Computed values

With PBEsol, we obtain for AlGaCO (R3m) (4 + 4 superlattice) a volume of 12 Å³ per atom.

With PET-MAD-S 1.6+D3(BJ) (machine-learned potential), we obtain for trigonal GeS₂Se₂Sn (P3m1) (superlattice period 2 + 2) a volume of 23 Å³ per atom.

With MACE-MPA-0 (machine-learned potential), we obtain for A-type lutetia (P-3m1) a formation energy of -3.8 eV per atom. When Lu2O3 (Ia-3) is measured, the formation enthalpy is -449.8 kcal/mol (298 K).

Calculations on monoclinic GePdPtSi (Pc) (superlattice period 2 + 2) with PBE yield a volume of 16 Å³ per atom.